Calculated properties

monoclinic hafnia (space group P2₁/c, #14), scandium-indium pair (Sc_Hf–In_Hf), charge -1, spin 1/2, about C1 symmetry, nucleus: Hf with 7 O at 2.02 to 2.28 Å, 4.63 Å from the atom with the most spin; hybrid DFT (HSE06) (remark: a lower, rearranged state exists); Voronoi atomic spin population ρ 0.002 electrons; d contribution to the site's PAW-sphere spin magnetisation 0.001 electrons
3C-silicon carbide (space group F-43m, #216), scandium incorporated on the silicon sublattice, 3C polytype, charge 0, spin 1/2, about C3v symmetry, nucleus: C with 4 Si at 1.88 to 1.89 Å, 2.82 Å from the atom with the most spin, mean of 3 alike; r2SCAN on HSE06 geometries; Voronoi atomic spin population ρ 0.059 electrons